First-principles data

- C on Si's site near the interface of Al2O3 on 4H-SiC(0001), 1.0 Å into the 4H-SiC from interface 1, the Si face, (0001), of 4H-SiC against Al2O3, at a site bonded to 3 C + 1 O: TASK (remark: one site in one model; shallow levels aren't counted; includes a wider rearrangement of the stack) q(EF = E_VBM), 4H-SiC 0.00 e, stable charge state for EF at the 4H-SiC conduction band minimum -2 e
- F at an O vacancy near the interface of SiO₂ with the polar faces of 4H-SiC, 5.0 Å into the amorphous SiO2 from interface 1, the Si face, (0001), of 4H-SiC against SiO2: r²SCAN (remark: one site in one model; shallow levels aren't counted) q(EF = E_VBM), 4H-SiC 1 e, stable charge state for EF at the 4H-SiC conduction band minimum 0.00 e